{"compound": "In3ZnAsSe4", "space_group": "P1", "system": "Ge_In defect (site 2 of 3), substituted fraction x = 1/12", "method": "r²SCAN+D3(BJ)-ATM", "remark": "doubtful: the moment doesn't fit the electron count, so bands are partly filled on this k-mesh", "net spin magnetization integrated over the cell [Bohr magnetons]": 0.889, "maximum atom-resolved spin moment [Bohr magnetons]": 0.143}
{"compound": "Si4CGe3", "space_group": "I-42m", "system": "P_C defect, substituted fraction x = 1/8", "method": "r²SCAN+D3(BJ)", "remark": "doubtful: it includes the strain energy of another functional's geometry", "energy of substitution [eV]": -0.39}
{"compound": "Al4Cu(10-11) surface", "space_group": "R-3m", "system": "7.3 Å thick", "method": "HISS", "calculated VBM–CBM gap [eV]": 0.00}
{"compound": "RuNbTa2(110) surface", "space_group": "Fm-3m", "system": "6.8 Å thick", "method": "r²SCAN", "specific surface energy [J m⁻²]": 2.77}
{"compound": "Mo3Ti5", "space_group": "Pmm2", "method": "HSEsol", "electronic DOS in a window of about ±0.4 eV centered on the Fermi energy [states/eV per atom]": 0.934}
{"compound": "Cu2CoPt", "space_group": "I-4m2", "method": "PBEsol+DMFT", "calculated VBM–CBM gap [eV]": 0.00}
{"compound": "Al6GaAs6Sb", "space_group": "R3m", "system": "H_i⁰ defect, 42-atom supercell, referenced to the pure elements", "method": "PET-OMat-S (machine-learned potential)", "defect formation energy [eV]": 1.24}
{"compound": "AlCoRuZr", "space_group": "Imm2", "method": "r²SCAN", "remark": "doubtful: the gap is so narrow that the bands may be crossed or inverted", "calculated VBM–CBM gap [eV]": 0.02}
{"compound": "CrRb2Cl4(100) surface", "space_group": "I4/mmm", "system": "5.0 Å thick", "method": "PBEsol+SOC", "magnetization M [μB per atom]": 0.57}
{"compound": "Sn4Ga2In5", "space_group": "C2/m", "method": "r²SCAN", "a-axis lattice constant [Å]": 20.59, "lattice constant b [Å]": 3.216, "c-axis lattice parameter [Å]": 8.813}
{"compound": "HfTaSnS6", "space_group": "P3m1", "system": "neutral S vacancy (site 5 of 6), 36-atom cell", "method": "vdW-DF-cx", "electronic DOS in a window of about ±0.4 eV centered on the Fermi energy [states/eV per atom]": 0.188}
{"compound": "PdY2Ge(110) surface", "space_group": "P21/m", "system": "10.0 Å thick", "method": "r²SCAN", "electronic DOS in a window of about ±0.2 eV centered on the Fermi energy [states/eV per atom]": 0.742}